Computed values

According to HISS, In-site Sn neighboring an O self-interstitial (Sn_In–O_i) in InGaZnO4 [P2/m, #10] (cation-ordered model, 6-fold O-coordinated In site, mean neighbour distance 2.19 Å, spin moment 1 μB at charge 0 and 0 μB at charge -1) (remark: one charge is never the lowest (negative U); it has rearranged away from the named sites; the pair isn't bound at some charges; such values missed their lab check) has a Franck-Condon photoionization energy for electron release from charge -1 of 2.46 eV and a vertical photoluminescence energy for hole capture at charge -1 of 1.58 eV.
According to optB88-vdW//rev-vdW-DF2, CH3CHCH adsorbed on Al/Ru-terminated RuAl(110) (remark: the same calculation in rev-vdW-DF2 missed its lab check; some starts fell apart, so it may be short-lived) has a formation energy referenced to gas-phase CH4 and H2 of 1.95 eV.
According to DFT-r2SCAN, C on Al's site next to La on Al's site in α-Al2O3 [R-3c] (charge 0, C1 symmetry, atom: the defect's C, with 3 O as neighbours) has an Einstein frequency along the stiffest axis (all other atoms fixed) of 1123 cm-1, a single-atom vibrational frequency along the axis of intermediate stiffness with all other atoms frozen of 933 cm-1 and an Einstein wavenumber along the softest principal axis (all other atoms fixed) of 713 cm-1.
At the HSE06 on r2SCAN geometries level, an O atom (bonded to 4 In at 2.11 to 2.27 Å) (the higher in coupling of 2 such) in amorphous In-Ga-Zn oxide (In:Ga:Zn = 10:1:1) (defect-free, quenched sample 5) (remark: such values missed their lab check; a learned potential made the glass; the sign means little, as η is near 1) shows a ¹⁷O quadrupolar coupling constant C_Q of 3.21 MHz.
According to PBEsol (partly with r2SCAN force constants) + T-matrix, La on Ge's site in zinc-blende GeSi [F-43m] (ordered model, charge -1, La relaxed off the site, like an interstitial beside a vacancy) (remark: not checked against measurements; from a small supercell, whose images affect the defect strongly; the real, disordered material conducts heat much less well; rough, as an atom is too loosely held to be harmonic) has a lowest resonance frequency in phonon scattering from the phase shifts, including broad resonances of 0.77 THz.
According to RPBE, Sb at the [1-210](10-12) STGB in hcp Ru (tilt axis [1-210], boundary plane (10-12)) (one solute per 0.69 nm² of boundary area) (remark: the same calculation in r2SCAN missed its lab check) has a segregation energy at the most stable site, relative to a substitutional site in bulk Ru (negative = favorable segregation) of -0.38 eV.
At the DFT-r2SCAN level, an O vacancy with one H 3.0 Å away (charge 0; as H on metal; the missing O was bonded to 2 In, 1 Ga and 1 Zn; the metals nearest to the vacant site are In at 1.9 Å, In at 2.0 Å, In at 2.6 Å, In at 2.9 Å and In at 3.4 Å) in amorphous In-Ga-Zn oxide (In:Ga:Zn = 2:3:1) (remark: not checked against measurements; a learned potential made the glass; the structure isn't a minimum in HSE06; this form is never the stable one in HSE06) shows a root-mean-square width of the entire electron spin resonance spectrum arising from indium, gallium and hydrogen hyperfine interactions of 225.8 mT, a root-mean-square width of the entire electron spin resonance spectrum arising from indium, gallium and hydrogen hyperfine interactions (neglecting the nucleus that broadens it most) of 97.0 mT and a spin participation ratio (as a fraction of a cell of about 170 atoms) of 0.053.
According to PBEsol on r2SCAN+rVV10 geometries, a free-standing (110) film of 6 cation layers cut from rutile (P42/mnm) TiO2 (2×1 cell, bare, doped with 2 Al for Ti and 1 O vacancy per 38 Å² cell, dopants in the middle layers) (remark: not checked against measurements) has a solution energy (taking up corundum and giving off rutile TiO2) of 0.910 eV per Al and a magnitude of the change in the vacuum-level step ΔE_vac due to doping of 0.34 eV.
At the harmonic transition-state theory on RPBE//rev-vdW-DF2 level, the elementary step CH3CH2OH* → CH3CHOH* + H* on I-covered Mo(110) with 5.3 preadsorbed I atoms per nm² (supercell area of 1.12 nm²) (remark: the barrier may be too high, as the path starts above the reactants' lowest state) shows a log₁₀ of the reaction probability per gas-surface collision at 300 °C, without blocking by the layer of -16.7.
According to r2SCAN+rVV10, a surface Hf atom (bonded to 3 O and 4 F, and to O of the adsorbate; 2.2 Å below the adsorbate-free surface's top heavy atom) beside intact adsorbed W(CO)6 on fluorinated monoclinic HfO2(-111), with 18.3 F per nm² (coverage 0.76 per nm²) (remark: the surface is metastable, as it has a lower form; a bond of the surface opens) has a shortest Hf–O bond of 1.95 Å, a longest Hf–O bond length of 2.26 Å, a shortest Hf–F bond of 2.04 Å, a longest Hf–F bond length of 2.38 Å and a substrate–adsorbate bond distance d(Hf–O) of 2.43 Å.
At the r2SCAN on HSE06 geometries level, C-site Cl neighboring Si-site Ti (Cl_C–Ti_Si) in 4H-SiC [P6_3mc, #186] (4H polytype, charge 0, spin 1/2, on the quasi-cubic site of C and the quasi-cubic site of Si, about Cs symmetry, nucleus: C with 4 Si at 1.87 to 1.89 Å, 4.05 Å from the atom with the most spin, mean of 2 alike) (remark: the ground state is unsure) shows a Voronoi spin population of the atom of 0.011 electrons.
At the HSE06 on r2SCAN geometries level, an O atom (bonded to 3 In and 1 Ga; 2.60 Å from the defect) at interstitial H (charge -1; as H on metal; nearest metals In at 1.8 Å, In at 1.9 Å, In at 2.7 Å, In at 3.0 Å and Zn at 3.2 Å) in amorphous phase of In-Ga-Zn-O with 3:2:1 cation stoichiometry (remark: such values missed their lab check; a learned potential made the glass; usually not the lowest form at this charge) shows a ¹⁷O quadrupolar coupling constant C_Q of 4.54 MHz.
At the r2SCAN+rVV10 on rescaled r2SCAN geometries level, B trapped at a vacancy of Ni in Ni2Si [Pnma, #62] (lowest of the inequivalent Ni sites, B coordinated by 8 Ni, one Si atom relocated from its own site to an Ni site, vacancy formation included, B from B2H6 releasing H2, removed Ni referenced to the pure element) (remark: not checked against measurements) shows a heat of solution without zero-point correction of 2.62 eV and a ZPE-corrected solution energy (ZPE from r2SCAN) of 2.25 eV.
According to ωB97M-V/SMD//B3LYP-D4, the aqueous cleavage of the Ga-O bond of Ga(OH)2(H2O)-OGa(OH)2(H2O) (a cluster model of Ga2O3) by HF with H3O⁺ (3 further explicit waters, etchant at 1 mol/L, its parts already together, a path on which the metal first binds the new group) (remark: this method missed its lab check; includes the metal's uptake of water; the metal may hold too few waters; forms with a further bridge, which can be much lower, were left out) has an electronic energy of the pre-reaction complex with respect to the separated reactants of -158.2 kJ/mol and a relative electronic energy of TS1 (Ga–F bond forming, separated reactants = 0) of -132.6 kJ/mol.
At the r2SCAN+rVV10 level, the etch step (*O)2SiF2 + CHF3(g) → (*O)SiF3 + *OCHF2 (CHF3 breaking the Si-O back bond; once the site has reacted with 1 HF) on a-SiO2 (4.1 F/nm²) (at the Si atom initially bonded to two F (1.56, 1.57 Å) and two O (1.60, 1.60 Å), 1.60 Å bond cleaved, 1.45 nm² surface cell) (remark: one patch of a glass that a learned potential made; one site of one small amorphous model; the surface is metastable, as it has a lower form; charges from the smooth valence density) shows a sum of the Bader charges of the atoms from the gas phase at the TS of -0.04 e and a q_Bader summed over the atoms from the gas (adsorbed product state) of -0.23 e.
According to RPBE//r2SCAN+rVV10, the reaction Ga(C2H5)3(g) + H* → Ga(C2H5)2* + C2H6(g) (exchange with a surface group; the molecule's C atom bonds to the surface group's H atom, and the rest of the molecule stays on the surface) at a surface In atom on H-covered InN(0001) (H on three top atoms in four, 1.30 nm² cell) (remark: not checked against measurements) has an activation energy from the adsorbed state of 1.18 eV, an apparent barrier referenced to separated reactants of 1.24 eV, a reverse barrier from the adsorbed products of 2.18 eV and an overall energy barrier including desorption (largest rise from any state to a later one) of 1.24 eV.
At the rev-vdW-DF2 level, a bilayer of PtSSe (Se-Pt-S from the bottom) on PtSe2 in AbC BaC stacking (sites lettered from the bottom, anions in capitals, strained to a common lattice) (remark: not checked against measurements; sensitive to the choice of valence shells) shows a total energy minus that of the AbC AcB-stacked structure of -2.26 meV per unit cell and a vdW gap d_vdW (atomic plane to atomic plane) of 2.864 Å.
At the DFT-HSE06 level, Ga-site Hf neighboring a Ga vacancy defect (Hf_Ga–Vac_Ga) in β-Ga2O3 (charge -1, spin 1/2, on the Ga site with 4 O at a mean 1.84 Å and the Ga site with 4 O at a mean 1.84 Å, about Cs symmetry, nucleus: Hf with 6 O at 2.04 to 2.08 Å, part of the defect, 3.74 Å from the atom with the most spin) (remark: this charge is never the stable one; the isotropic part lacks core polarization) shows a ¹⁷⁷Hf isotropic hyperfine parameter a_iso of -0.40 MHz and an axial part (A∥ − A_iso)/2 of the ¹⁷⁷Hf hyperfine tensor of 0.06 MHz.
At the DFT-HSE06 level, B on In's site in InAl3P4 [P-43m] (an ordered alloy, with the pure elements as reservoirs) (remark: not checked against measurements) shows a defect formation energy at mid-gap of 1.24 eV, a stable charge state q at midgap E_F of 0.00 e and a defect formation energy ΔH_D,q (q = 0, E_F = E_V) of 1.24 eV.
At the ωB97M-V/SMD//B3LYP-D4 level, the 2nd intermediate of H3O⁺-mediated acid hydrolysis of the Si–O bond of SiF3–OSiH3 (cluster model, SiO2) in aqueous solution (1 further explicit water, etchant at 1 mol/L, associative path; at this point: adduct) (remark: a structure keeps a stray imaginary mode) shows a Wiberg bond index of the Si–O bond to the leaving group of 0.35, an intrinsic atomic orbital partial charge on the central silicon atom of 2.07 e and an IAO-derived partial atomic charge on the O being displaced of -0.82 e.
At the r2SCAN+rVV10//rev-vdW-DF2 level, the reaction RuF5* + H* → RuF4* + HF* on Ru/Si-terminated CsCl-type RuSi(110) precovered with 10.3 H per nm² (supercell area of 0.97 nm²) (remark: the same calculation in rev-vdW-DF2 missed its lab check on clean surfaces' barriers; the layer rearranges into a higher form than its reference, and a lower one may exist; it may split as it lands; an adsorbed state may be short-lived; the barrier may be far too high, as the path may not begin at the reactant's lowest pose; the surface itself rearranges; a lower path, on which other bonds change too, may exist) shows an activation barrier with respect to the separately adsorbed reactants of 2.69 eV.
At the r2SCAN+rVV10 level, the reaction Si-O + H2S → Si-SH + H-O of one molecule with one Si-O bond in amorphous SiOCN with 11% H (modelled as Si40O40N18C10H14) (at one 1.66 Å bond picked as typical, with the attacked Si bonded to 2 O, 1 N and 1 C, and the leaving O to 2 Si at an angle of 120° to the bond) (remark: not checked against measurements; the glass is a bond-switching model) shows an E(pre-reaction complex) − E(empty glass) − E(free molecule) of 0.01 eV.
According to transition-state theory on r2SCAN+rVV10, the etch step (*Ge)SiI3 + HF(g) → *GeH + SiI3F(g) (HF breaking the last Si-Ge back bond) on (111) surface of germanium with every outermost atom terminated by a single hydrogen atom (cell area 1.25 nm²) (remark: this method missed its lab check on barriers; a lower path may exist) has a log10 of the rate of passage through the TS in s⁻¹ per free site from the gas-phase reactant at 1 Torr and 25 °C of -23.1, a log10 of the rate of passage through the TS in s⁻¹ per free site from the gas-phase reactant at 1 Torr and 250 °C of -12.0, a log10 of the rate of passage through the TS in s⁻¹ per free site from the gas-phase reactant at 1 Torr and 600 °C of -5.9, a log10 of the forward rate constant (s⁻¹) at 25 °C, starting from the adsorbed reactant of -18.1 and a log10 of the forward rate constant (s⁻¹) at 250 °C, starting from the adsorbed reactant of -5.4.
According to LC-ωPBE-D3(BJ)/SMD//B3LYP-D4, water attack facilitated by NH3(aq) on the SiN_x model cluster Si(NH2)(OH)2-NHSiH3 with rupture of the Si–N bond (microsolvated by 3 extra waters, 1 mol/L etchant, associative route) (remark: this method missed its lab check) has a Gibbs free energy of association of the separated reactants into the reactant complex at 25 °C of 26.6 kJ/mol, a Gibbs free energy difference ΔG at 25 °C of transition state 1 (Si-O formation accompanied by H transfer) with respect to the sum of the isolated reactants of 48.3 kJ/mol, a G_rel of the 1st intermediate (adduct, T = 25 °C, referenced to separated reactants) of 21.6 kJ/mol, a Gibbs free energy of the second intermediate (adduct) relative to the separated reactants at 25 °C of -2.4 kJ/mol, a ΔG(separated reactants → H-transfer TS3) at 25 °C of 37.2 kJ/mol and a ΔG(INT3, adduct) vs. separated reactants at 25 °C of 30.5 kJ/mol.